SrRuS2 (R-3m, rhombohedral) by DFT-HSE06 → theoretical minimum direct band gap 2.19 eV
ordered LiGa0.9375Al0.0625O2 (R-3m, rhombohedral) by DFT-r2SCAN → magnetic moment 0.0 μ_B/atom
0.96 µm of Al2AsSb, doped to 1e15 cm⁻³ by golden-rule ionisation rates on PBE orbitals with energies matched to HSE06 → electron ionization threshold energy 3.05 eV
RaPtP(1 0 0) (P2_1/c, monoclinic) by DFT-r2SCAN → surface energy 0.5 J m-2
V3SiN (Cmcm, orthorhombic) by DFT-r2SCAN → E_f -0.9 eV/atom
Li2Ca2O3 (R-3m) by DD-r²SCANH → E_g^dir − E_g (DD-r2SCANH) 0.56 eV
KAlSe2 (I-42d, tetragonal) by DFT-r2SCAN → magnetic moment 0.0 μ_B/atom
γ-Nb4N3 by DFT-r2SCAN → E_f -1.1 eV/atom
Na7AuSc6O14 (P-1, triclinic) by DFT-r2SCAN → magnetic moment 0.0 μ_B/atom
Be4SbTe2I (I-42m) by r²SCAN+rVV10 → magnetic moment 0.0 μ_B/atom
GaAs, doped with 10^16.85 cm⁻³ Mg, grown at 580 °C with anion share 0.35 and 10^−1 bar of hydrogen, annealed at 550 °C by VASP (PBEsol with hybrid band edges) → log10 of the hole concentration in cm⁻³ 16.84, acceptor ionisation energy 0.0203 eV, supersaturation (μ − μ_sat) -0.292 eV
ZrCu2P2 (P-3m1, trigonal) by DFT-r2SCAN → V/N 15 Å3/atom
NH-bridged silicon dimer terminated by H3C (left) and CH3 (right) at a strain of +1% by Quantum ESPRESSO (PBE, equivalent core) → Si 2p core-level shift of the left atom 0.92 eV, Si(2p) core-electron binding energy shift at the right atom 0.92 eV
RhIn3 (P4_2/mnm, tetragonal) by DFT-r2SCAN → magnetic moment 0.0 μ_B/atom
Cd4SiS6 (Cc) by DFT-HSE06 → theoretical band gap 2.6 eV [experiment: band gap 2.75 eV (monoclinic)]
KIr2B2H(0 0 1) (I4mm, tetragonal), another cut by DFT-r2SCAN → surface energy 0.7 J m-2